Simulation summary

MgCp2 adsorbed on bare Pt (111) (not dissociated, surface concentration 0.94E14 cm-2) was studied in r2SCAN+rVV10 (remark: partly dissociated, with a bond stretched by over 18%), where its surface deformation energy equals 0.48 eV, its deformation energy of the adsorbate equals 5.05 eV, its interaction energy between the distorted adsorbate and distorted surface equals -8.69 eV and its dispersion component of the adsorption energy from the nonlocal correlation functional equals -1.05 eV.

Within PBEsol on HSE06 geometries, the zirconium–yttrium complex (ZrHf–YHf) in ferroelectric orthorhombic hafnia (charge +1, spin 1, about C1 symmetry, nucleus: Zr with 7 O at 2.03 to 2.26 Å, part of the defect, 4.37 Å from the atom with the most spin) (remark: the isotropic part is numerically unsure by about 3 MHz; the electron may be partly the host's own; the isotropic part lacks core polarization) is found to have an a_iso(⁹¹Zr) of 0.09 MHz.

Within r2SCAN, Li on Ga's site next to Mn on Ga's site in wurtzite GaN (P63mc) (charge -1, Cs symmetry, atom: the defect's Li, with 4 N as neighbours) is found to have an Einstein wavenumber ν̃_E in the stiffest direction with the remaining atoms held fixed of 498 cm⁻¹, a middle principal Einstein frequency of the atom with the rest of the lattice held fixed of 476 cm⁻¹ and an Einstein-oscillator wavenumber ν̃_E for one atom vibrating along its axis of smallest force constant in an otherwise rigid lattice of 391 cm⁻¹.

Within r2SCAN+rVV10, HfO2:La (Pca2₁, 6.25% cation-site substitution, 1.56% of O sites vacant for charge balance) (film orientation (111), biaxial strain +2%, one Hf30La2O63 SQS, switching path: uniform, via Pbcm, oxygen through the cation planes) (remark: this method missed its lab check; real films switch at far lower fields) is found to have a forward-switching intrinsic Ec, from the steepest gradient of the energy–polarization path of 19.2 MV/cm and a backward intrinsic coercive field (maximum-slope estimate from the switching path) of 17.7 MV/cm.